According to rigid-ion Morse (force field), Ba2MnO3 (#15) (remark: not the ground state) has a bulk modulus of 60 GPa.
At the PBEsol+D3(BJ) level, neutral V(Sb) in zinc blende GaSb (in the antimony-rich limit, using a cell of 32 atoms) (remark: doubtful: it includes the strain energy of another functional's geometry) shows a formation energy of 3.23 eV.
According to PBEsol, FeCu(110) surface (#123) (d_slab = 8.7 Å) has a work function of 4.56 eV.
According to PBE, Pb(Ga) (site 3 of 3) in InGa3N4 (#156) (1 out of 12) has a lattice constant a of 3.343 Å, a lattice constant c of 10.95 Å, a mean distance from the doped site to its 4 nearest neighbours of 2.234 Å and a change in volume per atom of 3.715 %.